Computed values

Formula, Functional, Second-largest principal plasma energy ħω_p as a fraction of the largest, Flat-surface solar absorptance [%], Visible light transmission (VLT) at 10 nm film thickness [%], Plasmonic quality factor −ε1/ε2 at 633 nm, Reflectance at 633 nm [%], Polarised reflectance contrast ΔR at 633 nm [points]
WC-type MoC, DFT-r2SCAN, 1, 52, 20, 0.00, 47, 7